Computed values

At the revPBE level, S2Se2VW (P-6m2) shows a DOS within ~0.2 eV of EF of 0.259 states/eV per atom, a spin polarization near the Fermi level of -4.68 % and a largest atomic spin magnetic moment of 0.679 Bohr magnetons. At the PBE level, Co2IrNi (P3m1) (+1% uniaxial strain along [1-100], other dimensions held) shows a DOS within ~0.2 eV of EF of 1.318 states/eV per atom, a spin polarization near the Fermi level of -25.79 %, a largest atomic spin magnetic moment of 1.750 Bohr magnetons, an energy relative to the unstrained structure of 1.405 meV/atom and a tension-positive uniaxial stress of 3.879 GPa. According to r2SCAN, PdPtSi2 (Pmc2_1) has a DOS within ~0.2 eV of EF of 0.225 states/eV per atom. According to PBE+rVV10L, PtTe (R-3m) (+2% biaxial strain in the (0001) plane, other dimensions held) has a DOS within ~0.2 eV of EF of 0.477 states/eV per atom and a mean Fermi speed of 7.984 10⁵ m/s. At the LDA level, AgGaSeTe (P4mm) (on the lattice of NaGaSeTe) shows a DOS within ~0.2 eV of EF of 0.590 states/eV per atom and a mean Fermi speed of 5.273 10⁵ m/s. According to PBEsol, NbO6PbTi2 (R32) has a DOS within ~0.2 eV of EF of 0.595 states/eV per atom and a largest atomic spin magnetic moment of 0.000 Bohr magnetons. According to PBEsol, Co6FePt (P4/mmm) (-0.75% biaxial strain in the (110) plane) has a DOS within ~0.2 eV of EF of 1.166 states/eV per atom, a spin polarization near the Fermi level of -61.06 %, a largest atomic spin magnetic moment of 2.526 Bohr magnetons, an energy relative to the unstrained structure of 2.068 meV/atom and a mean in-plane stress (negative in compression) of -3.512 GPa. At the PW91 level, Co2RhRu (P3m1) shows a DOS within ~0.2 eV of EF of 1.053 states/eV per atom, a mean Fermi speed of 3.660 10⁵ m/s, a spin polarization near the Fermi level of -8.31 % and a largest atomic spin magnetic moment of 1.686 Bohr magnetons. According to PBEsol, rutile tungsten dioxide (P4_2/mnm) (-1.2% biaxial strain in the (001) plane) has a DOS within ~0.2 eV of EF of 0.263 states/eV per atom, an energy relative to the unstrained structure of 7.293 meV/atom and a mean in-plane stress (negative in compression) of -8.476 GPa. According to WC, Co3FeMnPt3 (R-3m) has a DOS within ~0.2 eV of EF of 1.017 states/eV per atom, a spin polarization near the Fermi level of -37.21 % and a largest atomic spin magnetic moment of 2.950 Bohr magnetons. At the GFN1-xTB (tight binding) level, Nb2Se5 (I4/mmm) (at 1 GPa) (remark: doubtful: it relaxed to a cell whose proportions differ from the given one's by over 8%) shows a DOS within ~0.2 eV of EF of 0.900 states/eV per atom. At the PBE level, BiMg2 (I4/mmm) shows a DOS within ~0.2 eV of EF of 0.444 states/eV per atom, a mean Fermi speed of 9.721 10⁵ m/s and a structural energy difference relative to the P6/mmm form of -89.75 meV/atom. At the RPBE+SOC level, HfMoN2 (P-6m2) shows a DOS within ~0.2 eV of EF of 0.441 states/eV per atom and a mean Fermi speed of 4.691 10⁵ m/s. At the AM05 level, W3Mo (P2/m) shows a DOS within ~0.2 eV of EF of 0.489 states/eV per atom and a mean Fermi speed of 7.262 10⁵ m/s. At the PBEsol level, Pb2Pd (I4/mcm) (-0.5% biaxial strain in the (001) plane) shows a DOS within ~0.2 eV of EF of 0.485 states/eV per atom, an energy relative to the unstrained structure of 0.468 meV/atom and a mean in-plane stress (negative in compression) of -0.641 GPa. According to r2SCAN, BaPd2Bi2 (P4/mmm) has a DOS within ~0.2 eV of EF of 0.454 states/eV per atom.